Task: estimate the PBE0-D3(BJ)//ωB97X-D3(BJ) result for dissociative electron ionisation of an isolated IrS2 molecule giving neutral IrS, S⁺ and 2 outgoing electrons (remark: not checked against measurements).
Answer: thermodynamic energy threshold E_thr at 0 K 14.49 eV

Q: What does B2GP-PLYP-D3(BJ)//ωB97X-D3(BJ) give for the gas-phase dissociative ionization e⁻ + SnCl3(OEt) → SnCl2(OEt) + Cl⁺ + 2 e⁻ (remark: not checked against measurements)?
A: The thermodynamic energy threshold E_thr at 0 K is 16.42 eV.

Task: estimate the ωB97M-V//ωB97X-D3(BJ) result for the loss of Cl⁻ from WCl3 on gas-phase electron attachment to leave neutral WCl2 (remark: not checked against measurements; a ground state's spin is unsure).
Answer: thermodynamic energy threshold E_thr at 0 K 0.87 eV

Q: What does PBE0-D3(BJ)//ωB97X-D3(BJ) give for the gas-phase dissociative electron attachment e⁻ + TiCl3(OMe) → TiCl2(OMe) + Cl⁻ (remark: not checked against measurements)?
A: The thermodynamic energy threshold E_thr at 0 K is 0.43 eV.

Task: estimate the CCSD(T)//ωB97X-D3(BJ) result for the gas-phase dissociative ionization e⁻ + SiH(OMe)3 → Si(OMe)3⁺ + H + 2 e⁻ (remark: not checked against measurements).
Answer: thermodynamic energy threshold E_thr at 0 K 10.18 eV

Q: What does r²SCAN-D4//ωB97X-D3(BJ) give for the gas-phase dissociative electron attachment e⁻ + Se(OH)(OiPr) → Se(OH)⁻ + OiPr (remark: not checked against measurements)?
A: The thermodynamic energy threshold E_thr at 0 K is 0.68 eV.

Q: What does PBE0-D3(BJ)//ωB97X-D3(BJ) give for the gas-phase ion-pair formation e⁻ + GaCl(NMe3) → GaCl⁻ + NMe3⁺ + e⁻ (remark: not checked against measurements)?
A: The thermodynamic energy threshold E_thr at 0 K is 7.88 eV.

Q: What does PBE0-D3(BJ)//ωB97X-D3(BJ) give for the reaction SnClBr3(g) + e⁻ → SnBr3⁺(g) + Cl(g) + 2e⁻ (remark: not checked against measurements)?
A: The thermodynamic energy threshold E_thr at 0 K is 11.66 eV.

Task: estimate the B2GP-PLYP-D3(BJ)//ωB97X-D3(BJ) result for the loss of I⁻ from SnOI on gas-phase electron attachment to leave neutral SnO (remark: not checked against measurements).
Answer: thermodynamic energy threshold E_thr at 0 K -2.36 eV

Task: estimate the B2GP-PLYP-D3(BJ)//ωB97X-D3(BJ) result for the gas-phase dissociative ionization e⁻ + TiF4(OMe2) → TiF3(OMe2)⁺ + F + 2 e⁻ (remark: not checked against measurements).
Answer: thermodynamic energy threshold E_thr at 0 K 12.32 eV

Q: What does PBE0-D3(BJ)//ωB97X-D3(BJ) give for the gas-phase dissociative ionization e⁻ + InCpMe2 → InMe2⁺ + Cp + 2 e⁻ (remark: not checked against measurements)?
A: The thermodynamic energy threshold E_thr at 0 K is 8.33 eV.

Q: What does B2GP-PLYP-D3(BJ)//ωB97X-D3(BJ) give for the gas-phase ion-pair formation e⁻ + GeMe(SiH3) → GeMe⁺ + SiH3⁻ + e⁻ (remark: not checked against measurements)?
A: The thermodynamic energy threshold E_thr at 0 K is 8.10 eV.